Calculated properties

- amorphous InGaZnO4 with 6.9 OH per nm², band of the rock of CH3 bonded to C (mixed with the skeletal bend at Al bonded to C and three O; the 4th highest in wavenumber of 4 such; one mode per cell) at the reacting site before the step O-AlMe(OiPr)* + H2O → O-Al(OH)(OiPr)* + CH4 (earlier: AlMe2(OiPr) monomer binds at O-H and loses Me as CH4), 1.2 nm² cell: rev-vdW-DF2 (remark: not checked against measurements; one small patch, and a learned potential made the glass) infrared intensity (per cell, field normal to the surface) 1.6 km/mol
- Si(CH3)4 + SiF2 → CH3Si(CH3)2SiF2CH3 (insertion, gas phase): CCSD(T)//ωB97X-D3(BJ) reaction enthalpy at 298 K -131.5 kJ/mol
- aqueous oxidation of the Si-Si bond of SiF3-SiH2BH3⁻ (a cluster model of boron-doped silicon) by HO2⁻, 3 extra explicit H2O, [etchant] = 1 M, multistep oxidation pathway: LC-ωPBE-D3(BJ)/SMD//B3LYP-D4 (remark: this method missed its lab check; the change with temperature is unreliable; continuum solvation is poor at so high a charge) log10 of the Eyring rate per bond in s⁻¹ (80 °C, 1 mol/L of etchant) 4.4
- amorphous oxide of Ga and Zn in the atomic ratio 1:1, Ga atom (bonded to 4 O at 1.84 to 1.91 Å) (the higher in coupling of 2 such), quenched, defect-free, sample ID 8: LAK on r2SCAN geometries (remark: such values missed their lab check; a learned potential made the glass) quadrupole coupling C_Q of ⁷¹Ga 10.4 MHz
- bixbyite In2O3(111) after fluorination to 3.4 bridging F atoms per nm², etch step *InF2 + *O + HF(g) + H2O(g) → *InF2-F + *O-H + H2O(g) (HF splitting its H-F bond over InF2 and O, with H2O as the proton's relay), in-plane cell area of 1.78 nm²: r2SCAN+rVV10 change in the cell's outward dipole (after the step, with any gaseous product gone, from the surface before the step) -0.20 e Å
- bare In0.5Ga0.5As(110) surface, O atom (bonded to C, and to Ga of the surface; accepting an H bond from O) of intact adsorbed hexafluoroacetylacetone (enol), coverage = 0.69/nm2: PBEsol ΔSCF on r2SCAN+rVV10 geometries (remark: its lab check passed, but had no case like this; the alloy is an ordered stand-in) core-level O 1s binding energy (from the vacuum level of the adsorbate-free surface, calibrated to one measured line) 536.34 eV
- the gas-phase dissociation Ti(NHMe)(NMe2)3 → Ti(NMe2)3 + NHMe: PBE0-D3(BJ)//ωB97X-D3(BJ) (remark: not checked against measurements) bond dissociation energy at 0 K 3.45 eV
- GaN in the NaCl (B1) structure containing 4.17% lithium and 8.33% hafnium on the metal sites, fully relaxed Ga42Hf4Li2N48 supercell, one special quasi-random structure: PBEsol (remark: the same calculation in r2SCAN+rVV10 missed its lab check) energy relative to the wurtzite phase 636.8 meV per formula unit
- α-cristobalite SiO2(101) with 4.9 single silanols per nm², reaction O-P(NMe2)2* + H2O → O-P(NMe2)(OH)* + HNMe2 (co-reactant's ligand exchange; following O-H* + P(NMe2)3 → O-P(NMe2)2* + HNMe2; the grafted P is bonded to one O of the surface), 1.63 nm² cell: transition-state theory on rev-vdW-DF2//r2SCAN+rVV10 (remark: r2SCAN+rVV10 missed its lab check on barriers; a higher saddle may lie on the way; a lower path may exist) log10 of the rate of crossing the barrier in s⁻¹ (from the gas at 1 Torr, per free site, 100 °C) -7.6, log10 of the rate of crossing the barrier in s⁻¹ (from the gas at 1 Torr, per free site, 200 °C) -5.4, log10 of the rate of crossing the barrier in s⁻¹ (from the gas at 1 Torr, per free site, 300 °C) -3.9, log10 of the rate of crossing the barrier in s⁻¹ (from the gas at 1 Torr, per free site, 400 °C) -2.8, log10 of the rate constant of crossing the barrier in s⁻¹ (from the adsorbed state, 100 °C) -6.2, log10 of the rate constant of crossing the barrier in s⁻¹ (from the adsorbed state, 200 °C) -2.0
- the reaction Co(acac)3(g) + 2 SiHCl3(g) + 21/2 H2(g) → CoSi2(s) + 2 CH3CCH(g) + 9/2 C2H4(g) + 6 HCl(g) + 6 H2O(g), acac: acetylacetonate: RPBE//rev-vdW-DF2 (remark: this method missed its lab check, putting depositions too far uphill) electronic reaction energy 4.73 eV, reaction free energy with each gas at 1 bar (200 °C) 0.58 eV, reaction free energy with each gas at 1 bar (300 °C) -0.46 eV, reaction free energy with each gas at 1 bar (400 °C) -1.45 eV
- wurtzite aluminum nitride, Be–vacancy defect pair (Be(Al)–Vac(N)), overall spin moment 0 μB when the defect charge is +2, 1 μB when it is +1: r2SCAN (remark: such energies were too low in their lab check) vertical emission energy if radiative (electron capture at charge +2) 2.67 eV, vertical photoionization energy (hole release from charge +2) 2.24 eV
- amorphous mixed oxide of indium, gallium and zinc in the atomic proportions 3:2:1, In atom (bonded to 5 O; 3.82 Å from the defect) at an O vacancy holding one H (charge +1; as H on metal; the missing O was bonded to 2 In and 1 Ga; nearest metals Ga at 1.8 Å, In at 2.2 Å, In at 2.3 Å, In at 3.6 Å and Ga at 3.7 Å): r2SCAN (remark: such values missed their lab check, which had only other elements; a learned potential made the glass) quadrupole coupling C_Q of ¹¹⁵In 256 MHz, field-gradient asymmetry η 0.47
- zincblende gallium(III) arsenide in F-43m, substitutional Pd on the Ga site (Pd(Ga)), overall spin moment 2 μB when the defect charge is +1, 3 μB when it is 0: HISS (remark: the spin is unsure; such barriers missed their lab check, and real ones can be far lower) classical capture barrier from the configuration-coordinate curves (hole capture at charge 0) 0.00 eV, Marcus capture barrier (hole capture at charge 0) 0.00 eV
- rutile germania, substitutional B on the O site (B(O)): G0W0@r2SCAN + r2SCAN relaxation energies (remark: an unsure finite-size correction; the host's gap may be too narrow; the carriers probably lie mostly on the host's atoms; not converged with the cell's size; not checked against measurements) transition level above valence band (+5/+3) 1.92 eV
- O interstitial in amorphous In-Zn-O (In:Zn = 1:3), at a site where it sits at charge 0 as a peroxide ion, one O bonded to Zn at 1.98 and 2.00 Å, the other O to Zn at 1.99 Å and In at 2.14 Å, E_F at the CBM, referenced to ½O2: HSE06 (remark: a learned potential made the glass; not checked against measurements, and a related check on crystals missed; one site in one model; includes a lasting rearrangement of the glass) formation energy (charge -2) -0.27 eV
- surface reaction Mo(NH3)(PF3)(ads) → Mo(NH2)(PF3)(ads) + H(ads) on the Mo/N-terminated (001) plane of β-Mo2N: RPBE//rev-vdW-DF2 (remark: this method puts whole depositions too far uphill) reaction energy (each species adsorbed separately) -0.83 eV
- reaction SiCl* → Cl* + Si* on Ni-terminated δ-Ni2Si(100) (axes b < a < c) precovered with 15.3 Si per nm², A = 1.05 nm²: RPBE//rev-vdW-DF2 (remark: the barrier may be too high, as the path starts above the reactants' lowest state) reverse activation barrier from the separately adsorbed products 1.02 eV
- reaction Ti(CH3)2Cp2* → Ti(CH3)Cp2* + CH3* on N/Ti-terminated TiN(100): harmonic transition-state theory on rev-vdW-DF2 (remark: this method missed its lab check on barriers; the barrier may be too low, as DFT didn't follow the whole path) log10 of the forward rate constant in s⁻¹ (200 °C) 8.4, log10 of the forward rate constant in s⁻¹ (300 °C) 9.2, log10 of the forward rate constant in s⁻¹ (400 °C) 9.7, log10 of the backward rate constant in s⁻¹ (300 °C, per site at unit coverages) 4.5, log10 of the reaction probability per collision from the gas (300 °C) -0.9
- monoclinic hafnia in P21/c, substitutional Fe on the Hf site (Fe(Hf)), dopant-favourable growth limit, (Δμ_Fe, Δμ_Hf) = (-2.59, -9.21) eV with respect to the elements: r2SCAN with HSE06 band edges (remark: not checked against measurements) formation energy with Fermi level at valence band top (charge +1) 1.13 eV, formation energy with Fermi level at valence band top (charge 0) 2.13 eV, formation energy with Fermi level at valence band top (charge -1) 3.27 eV, formation energy with Fermi level at valence band top (charge -2) 6.96 eV, formation energy with Fermi level at valence band top (charge -3) 12.59 eV, formation energy with Fermi level in mid gap 0.43 eV
- amorphous oxide of In and Zn in the atomic ratio 5:1, O atom (bonded to 2 In and 1 Zn at 1.92 to 2.20 Å), quenched, defect-free, sample ID 3: r2SCAN with semicore states (remark: such values missed their lab check; a learned potential made the glass) quadrupole coupling C_Q of ¹⁷O 2.91 MHz
- near-interface Si dangling bond with three O back-bonds at SiO2/Si-strained Si0.5Ge0.5(001), 3.6 Å into the amorphous SiO2 from interface 2, total charge 0, reaction: Si-H + H′2 → Si-H′ + HH′: RPBE + transition-state theory with a kT/h prefactor (remark: one path at one site in one model; an end point may not be fully relaxed; the same calculation in HSE06 missed its lab check) log10 of the zero-point-corrected forward rate per second (at 125 °C) -14.5, log10 of the zero-point-corrected forward rate per second (at 400 °C) -3.1
- Al(C2H5)3 adsorbed on Al-terminated RuAl(100) precovered with 1.9 dmbd per nm², 1.61 nm² cell, dmbd: 2,3-dimethylbutadiene: rev-vdW-DF2 (remark: this method missed its lab check on clean surfaces) adsorption energy (negative if bound) -0.96 eV
- reaction Ti(N(CH3)2)2Cl2* → Ti(N(CH3)2)2Cl* + Cl* on Al-terminated γ-TiAl(110) precovered with 3.7 CH3CH(CH2)CH3 per nm², A = 1.37 nm²: harmonic transition-state theory on rev-vdW-DF2 (remark: this method missed its lab check on clean surfaces' barriers; the surface itself rearranges; the layer rearranges into a higher form than its reference, and a lower one may exist; may include a further rebuilding of the surface; getting through the layer probably has a higher barrier; may be too fast, as any rise to the separated fragments isn't counted) log10 of the forward rate constant in s⁻¹ (200 °C) -11.2, log10 of the forward rate constant in s⁻¹ (300 °C) -7.8, log10 of the forward rate constant in s⁻¹ (400 °C) -5.4, log10 of the reaction probability per collision from the gas (300 °C, if the layer doesn't block it) -21.3
- 2×1-reconstructed, hydrogen-passivated silicon (001) surface under −1.5% epitaxial strain, neutral In atom on Si's site, simulation cell of area 2.29 nm²: r2SCAN+rVV10 (remark: its k-points omit Γ, so the gap may be too wide) highest occupied level of the slab (with In in the top atomic layer, without that site's H, relative to vacuum) -4.86 eV, lowest unoccupied level of the slab (with In in the top atomic layer, without that site's H, relative to vacuum) -3.65 eV